First-principles data

Task: estimate the DFT-LDA result for tetragonal In2S3 (biaxially strained by -1.5% in the (001) plane, cell otherwise fixed).
Answer: mean electron effective mass 0.16 electron masses